Calculated properties

- WMo$_{3}$Te$_{4}$Se$_{4}$ in P3m1: r²SCAN+rVV10 in-plane (ab) hole effective mass 0.60 m0
- Sr(NH$_{3}$)$_{2}$I$_{2}$ in C2/m: HSE06 hybrid DFT calculated minimum direct band gap 4.93 eV, calculated energy gap including spin-orbit interaction 4.69 eV, calculated smallest direct gap including spin–orbit coupling (SOC) 4.69 eV
- V$_{4}$Rh$_{5}$Pt$_{4}$ in I4/m: r2SCAN meta-GGA NN V–Pt separation 2.62 Å, NN V–Rh separation 2.62 Å
- Rb$_{2}$AgCrS$_{4}$ in Fddd: r²SCAN+rVV10 formation energy relative to the convex hull 70 meV/atom, atomization energy per atom 3.51 eV per atom, mass density 3.50 g/cm^3